crystal; space group; case; method; remark; result
orthorhombic SnTiO3; Amm2; at 10 GPa; DFT-PBEsol; doubtful; shortest center-to-vertex distance in the Sn coordination polyhedron 2.206 Å
monoclinic Ba3Sn2As4; P21/c; -; DFT (LDA); -; "shortest center-to-vertex distance in the Sn coordination polyhedron 2.582 Å; longest Sn bond length in the first coordination shell 2.792 Å"
AgInCuSn; Pm; -; DFT-PBE; -; "shortest center-to-vertex distance in the Sn coordination polyhedron 2.610 Å; longest Sn bond length in the first coordination shell 3.328 Å"
monoclinic SnSi3CGe3; Cm; -; DFT-PBEsol; -; "shortest center-to-vertex distance in the Sn coordination polyhedron 2.292 Å; longest Sn bond length in the first coordination shell 2.292 Å"
monoclinic PbSn3O4; Cm; -; rev-vdW-DF2; -; "shortest center-to-vertex distance in the Sn coordination polyhedron 2.124 Å; longest Sn bond length in the first coordination shell 2.478 Å"
monoclinic ordered Sn0.5Ge0.5S0.25Se1.75; Cm; -; PBE+D3(BJ); -; "shortest center-to-vertex distance in the Sn coordination polyhedron 2.586 Å; longest Sn bond length in the first coordination shell 2.702 Å"
Ag3Cu3Sn2; Pm; -; DFT-PBEsol; -; "shortest center-to-vertex distance in the Sn coordination polyhedron 2.679 Å; longest Sn bond length in the first coordination shell 3.285 Å"
monoclinic ordered Sn0.25Si0.25Ge0.5; Cm; -; DFT-PBEsol; -; "shortest center-to-vertex distance in the Sn coordination polyhedron 2.585 Å; longest Sn bond length in the first coordination shell 2.663 Å"
monoclinic ordered Sn1.5Ge0.5SiN4; Pm; -; DFT-PBEsol; -; "shortest center-to-vertex distance in the Sn coordination polyhedron 1.989 Å; longest Sn bond length in the first coordination shell 2.106 Å"
monoclinic ordered Sn0.375Ge0.625; Cm; -; DFT-r2SCAN; -; "shortest center-to-vertex distance in the Sn coordination polyhedron 2.596 Å; longest Sn bond length in the first coordination shell 2.735 Å"
monoclinic ordered Ge0.75Sn0.25; P21/m; -; DFT-r2SCAN; -; "shortest center-to-vertex distance in the Sn coordination polyhedron 2.586 Å; longest Sn bond length in the first coordination shell 2.723 Å"
monoclinic Mg2CdSnO4; Pm; -; rev-vdW-DF2; -; "shortest center-to-vertex distance in the Sn coordination polyhedron 2.206 Å; longest Sn bond length in the first coordination shell 2.557 Å"
monoclinic HfSnS2Se2; P2/m; -; PBE+D3(BJ); -; "shortest center-to-vertex distance in the Sn coordination polyhedron 2.592 Å; longest Sn bond length in the first coordination shell 2.738 Å"
monoclinic ordered Sn0.25Ge0.75Se0.5Te0.5; Pm; -; rev-vdW-DF2; -; "shortest center-to-vertex distance in the Sn coordination polyhedron 2.769 Å; longest Sn bond length in the first coordination shell 2.831 Å"